Simulation summary

Y2CoGe4 (Amm2, No. 38) by r2SCAN => Fermi-level density of states 0.44 per eV per atom
Ba3In6Sn5 (Pmmn, No. 59) by r2SCAN => Fermi-level density of states 0.31 per eV per atom
ScMg2Au6 (C2/c, No. 15) by r2SCAN => Fermi-level density of states 0.36 per eV per atom
CaLaCuSi3 (Fmmm, No. 69) by r2SCAN => Fermi-level density of states 0.40 per eV per atom
YMg14Zr (Pm, No. 6) by r2SCAN => Fermi-level density of states 0.40 per eV per atom
Ti3CoRh2 (P4/mmm, No. 123) by r2SCAN => Fermi-level density of states 0.90 per eV per atom
ZrTiRu (Cmcm) by r2SCAN => Fermi-level density of states 0.75 per eV per atom
La7Pt2Au2 (Imm2, No. 44) by r2SCAN => Fermi-level density of states 0.95 per eV per atom